Simulation summary

1. tetragonal Cd$_2$ZnS$_2$Se [I$\bar{4}$m2]: Stillinger-Weber (force field) (remark: without LO-TO splitting) highest phonon wavenumber at q = 0 (without LO–TO splitting) 433 cm⁻¹
2. trigonal ordered Mg$_{0.5}$Zn$_{0.5}$Se [P3m1]: vdW-DF2 c$_{33}$ 83.98 GPa, c$_{44}$ 17.83 GPa